According to r2SCAN+rVV10, a freestanding (111)-oriented ZrO2 thin film 5 cation layers thick, cut from the ferroelectric orthorhombic Pca2_1 phase (polar axis c, with 5 H2O taken up on each face per 46 Å² cell) (remark: not checked against measurements) has a mean cation Bader charge in cation layer 1 (counted from the polarization's positive face) of 2.68 e, a mean cation Bader charge in cation layer 2 (counted from the polarization's positive face) of 2.68 e, a mean cation Bader charge in cation layer 3 (counted from the polarization's positive face) of 2.68 e, a mean cation Bader charge in cation layer 4 (counted from the polarization's positive face) of 2.68 e and a mean cation Bader charge in cation layer 5 (counted from the polarization's positive face) of 2.69 e.
According to r2SCAN+rVV10, a free-standing (111) film of 5 cation layers cut from polar orthorhombic (Pca21) Hf0.5Zr0.5O2 (polar axis c, Hf and Zr in alternate planes, with 2 H2O taken up on each face per 45 Å² cell) (remark: not checked against measurements) has a mean cation Bader charge in cation layer 1 (counted from the polarization's positive face) of 2.67 e, a mean cation Bader charge in cation layer 2 (counted from the polarization's positive face) of 2.67 e, a mean cation Bader charge in cation layer 3 (counted from the polarization's positive face) of 2.67 e, a mean cation Bader charge in cation layer 4 (counted from the polarization's positive face) of 2.68 e and a mean cation Bader charge in cation layer 5 (counted from the polarization's positive face) of 2.67 e.
According to r2SCAN+rVV10, a freestanding (001)-oriented HfO2 thin film 2 cation layers thick, cut from the ferroelectric orthorhombic Pca2_1 phase (polar axis c, with 2 H2O taken up on each face per 26 Å² cell, faces named by its polarization as cut) (remark: not checked against measurements; the film left that phase as it relaxed, and what it became depends on the search) has a mean cation Bader charge in cation layer 1 (counted from the polarization's positive face) of 2.68 e and a mean cation Bader charge in cation layer 2 (counted from the polarization's positive face) of 2.68 e.